First-principles data

With DFT (r2SCAN), we obtain for the (010) face of Ta2Nb3Ru intermetallic (Cmmm, #65) (13.6 Å film) a work function of 4.44 eV.
With HSE12s, we obtain for the (110) surface of Ba3Pd2Ge4 (C2/m) (4.0 Å film) an electron affinity of 2.48 eV.
With DFT (r2SCAN), we obtain for Ge5As (C2/m) a calculated band gap of 0.00 eV.
With DFT (PBEsol), we obtain for neutral Cu_Al (next to 4 Al and 8 Cu) in Cu7GaAl4 intermetallic (P-1, #2) (24-atom cell) a density of states within about 0.4 eV of the Fermi level of 0.234 states/eV per atom.
Calculations on Cu3Al3SiSe8 (P-4, #81) with DFT (r2SCAN) yield a volume of 22.3 Å³/atom.
Calculations on Ta_Fe in bcc Fe (Im-3m, #229) (1 in 32) with DFT (r2SCAN) yield a lattice constant a of 2.872 Å, a mean distance from the doped site to its 8 nearest neighbours of 2.549 Å and a change in volume per atom of 0.947 %.
With DFT (PBEsol), we obtain for Ga substituting for Al (8-fold site) in Pd5Al3 (Pbam) (1 in 12) a density of states within about 0.4 eV of the Fermi level of 0.329 states/eV per atom.
Calculations on the (100) face of palladium tin germanide (Pd7SnGe2) (I4/mmm, #139) (4.0 Å film) with hybrid DFT (HSE06) yield a calculated band gap of 0.00 eV.
Calculations on the (11-20) face of HfZr2SiC4 (P3m1, #156) (6.9 Å film) with hybrid DFT (HSE06) yield a mean distance to the nearest neighbour of 2.011 Å, a distance between the film's outermost nuclei of 5.385 Å and a shortest distance between two atoms of 1.801 Å.
With DFT (r2SCAN), we obtain for neutral V_Si (site 1 of 2) in W3MoSi2C6 (P3m1, #156) (48-atom cell) a density of states within about 0.4 eV of the Fermi level of 0.413 states/eV per atom.
Calculations on Ti3O4 (Fmmm) with v2-sregTM yield a density of states within about 0.4 eV of the Fermi level of 0.383 states/eV per atom.
With hybrid DFT (HSE06), we obtain for ruthenium tantalum niobium carbide (Ru2TaNbC3) (P-1, #2) a density of states within about 0.4 eV of the Fermi level of 0.273 states/eV per atom and an energy of mixing from Ru2Ta2C3 and Ru2Nb2C3 in the C2/m structure of -0.716 meV/atom.
Calculations on CrHfCN (P3m1) with DFT (PBEsol) yield a density of states within about 0.4 eV of the Fermi level of 0.525 states/eV per atom, a spin polarisation near the Fermi level of 54.79 % and a largest spin moment on one atom of 2.031 μB.
Calculations on Pt3Ag5 (R-3m) with DFT-LDA yield a density of states within about 0.4 eV of the Fermi level of 0.442 states/eV per atom.
With r2SCAN+SOC, we obtain for neutral V_Al (next to 8 Al and 4 Ti) in TiMoAl4 intermetallic (I-4m2, #119) (48-atom cell) a density of states within about 0.4 eV of the Fermi level of 0.576 states/eV per atom.
With PET-MAD-S 1.6 (machine-learned potential), we obtain for rubidium sodium tantalum selenide (RbNa2TaSe4) (I-42m, #121) an elastic constant C11 of 40.76 GPa, an elastic constant C12 of 15.31 GPa, an elastic constant C13 of 12.15 GPa, an elastic constant C33 of 24.42 GPa and an elastic constant C44 of 5.33 GPa.
With DFT (r2SCAN), we obtain for Ga_Si (site 1 of 2) in lanthanum platinum aluminum silicide (La2PtAl6Si4) (R-3m, #166) (1 in 16) a substitution energy of 0.02 eV.
With DFT (r2SCAN), we obtain for the (110) face of nickel boride (NiB) (I41/amd, #141) (4.1 Å film) a density of states within about 0.2 eV of the Fermi level of 0.343 states/eV per atom.
Calculations on the (010) face of Nb3Pd intermetallic (Cmmm, #65) (4.4 Å film) with hybrid DFT (HSE06) yield a work function of 4.28 eV.
Calculations on a neutral Mo vacancy (site 1 of 2) in NbMo5Pt2 (P-4m2) (32-atom cell) with DFT (PBEsol) yield a density of states within about 0.4 eV of the Fermi level of 1.037 states/eV per atom.
Calculations on Cu substituting for Ni (5-fold site) in TiNi2Si3 (I4/mmm) (1 in 16) with DFT (r2SCAN) yield a density of states within about 0.4 eV of the Fermi level of 0.431 states/eV per atom.
With DFT (r2SCAN), we obtain for the (100) face of orthorhombic LaS2 (12.1 Å film) a surface energy of 1.01 J/m2.
Calculations on H_O in cinnabar-type HgO (3.7% H) with r2SCAN+D3(BJ) yield a lattice constant a of 3.581 Å, a lattice constant c of 8.720 Å, a mean distance from the doped site to its 2 nearest neighbours of 1.773 Å and a change in volume per atom of -0.952 %.
With HISS, we obtain for the (100) face of CaCu2Al2 intermetallic (I4/mmm, #139) (4.1 Å film) (remark: doubtful) a density of states within about 0.2 eV of the Fermi level of 0.453 states/eV per atom.